First-principles data

compound & symmetry & system & method & energy relative to the unstrained cell [meV/atom] & mean in-plane stress, positive in tension [GPa] \\
\hline
MoSi$_4$C$_5$ & R3m, #160 & biaxially strained by +1% in the (0001) plane, cell otherwise fixed & MACE-MPA-0 (machine-learned potential) & 3.243 & 4.685 \\